{"compound": "Bi impurity in the Σ17 (410)/[001] symmetrical tilt grain boundary of fcc Cu", "system": "one solute atom per 0.79 nm²", "method": "r2SCAN", "remark": "not checked against measurements", "surface segregation energy from a substitutional site in bulk Cu, solute left at its as-cleaved site (negative if bound) [eV]": -2.82}
{"compound": "Mn dopant at the coincident-lattice interphase boundary between Cu(111) and body-centred cubic Ta(110)", "system": "one solute atom per 0.78 nm², matched at 14:10 surface cells, rotated by 10.2°, Ta strained by 3.1% and -2.7%", "method": "r2SCAN", "remark": "not checked against measurements; an idealized interface, with no sites tried inside the Ta; the conductor would break within itself first", "FS segregation energy on the Ta side of the fracture (reference: substitutional solute in bulk Cu, negative = bound) [eV]": 0.07}
{"compound": "interfacial Cl in the Cu(111)/N-TiN(111) coincidence interface (N-terminated TiN)", "system": "one solute atom per 0.66 nm², matched at 4:3 surface cells, rotated by 30°, TiN strained by -2.4% and -2.4%", "method": "r2SCAN", "remark": "not checked against measurements; an idealized interface, with no sites tried inside the TiN", "solute segregation energy to the free Cu fracture surface relative to a substitutional site in bulk Cu (negative if bound) [eV]": -3.82}
{"compound": "interfacial Cl at coincident Cu(111)/Ru(0001)", "system": "one solute atom per 0.72 nm², matched at 13:12 surface cells, rotated by 16.1°, Ru strained by -2.7% and -2.7%", "method": "r2SCAN", "remark": "not checked against measurements; an idealized interface, with no sites tried inside the Ru; the conductor would break within itself first", "FS segregation energy on the Ru side of the fracture (reference: substitutional solute in bulk Cu, negative = bound) [eV]": -4.05}
{"compound": "cobalt at the coincidence-lattice interface of copper (111) with the nitrogen-terminated (0001) face of WC-type TaN", "system": "one solute atom per 0.66 nm², matched at 4:3 surface cells, rotated by 30°, TaN strained by -0.6% and -0.6%", "method": "r2SCAN", "remark": "not checked against measurements; an idealized interface, with no sites tried inside the TaN; the fracture surfaces are metastable", "solute segregation energy to the free Cu fracture surface relative to a substitutional site in bulk Cu (negative if bound) [eV]": 0.01}
{"compound": "Cl-segregated Cu(111)/wz-AlN(000-1) coincidence interface, N-terminated", "system": "one solute atom per 0.72 nm², matched at 13:9 surface cells, rotated by 13.9°, AlN strained by -2.2% and -2.2%", "method": "r2SCAN", "remark": "not checked against measurements; an idealized interface, with no sites tried inside the AlN; the fracture surfaces are metastable; the conductor would break within itself first; includes a transfer of charge that parted faces wouldn't have", "surface segregation energy, substitutional solute in bulk Cu to the AlN fracture surface, negative if bound [eV]": -3.02}
{"compound": "cobalt at the commensurate interface between Cu(111) and the Ta-terminated (0001) surface of trigonal Ta2N", "system": "one solute atom per 0.72 nm², matched at 13:9 surface cells, rotated by 13.9°, Ta2N strained by -1.2% and -1.2%", "method": "r2SCAN", "remark": "not checked against measurements; an idealized interface, with no sites tried inside the Ta2N; the conductor would break within itself first", "surface segregation energy, substitutional solute in bulk Cu to the Ta2N fracture surface, negative if bound [eV]": -0.20}
{"compound": "P segregant at the coincidence interface between Cu(111) and β-Si3N4(0001)", "system": "one solute atom per 0.50 nm², matched at 9:1 surface cells, rotated by 0°, Si3N4 strained by -0.3% and -0.3%", "method": "r2SCAN", "remark": "not checked against measurements; an idealized interface, with no sites tried inside the Si3N4; may not be fully relaxed; the conductor would break within itself first; the fracture surfaces are metastable", "solute segregation energy to the free Cu fracture surface relative to a substitutional site in bulk Cu (negative if bound) [eV]": -1.37}
{"compound": "Si at the coincidence interface of Cu(111) with Si-terminated 3C-SiC(111)", "system": "one solute atom per 0.72 nm², matched at 13:9 surface cells, rotated by 13.9°, SiC strained by -1.4% and -1.4%", "method": "r2SCAN", "remark": "not checked against measurements; an idealized interface, with no sites tried inside the SiC; the conductor would break within itself first; includes a transfer of charge that parted faces wouldn't have", "surface segregation energy, substitutional solute in bulk Cu to the SiC fracture surface, negative if bound [eV]": -0.85}